Simulation summary

Q: What does PBEsol give for the (110) face of Mo4W5Nb (space group P4/mmm, no. 123) (thickness t = 4.5 Å)?
A: The surface formation energy is 3.17 J/m^2.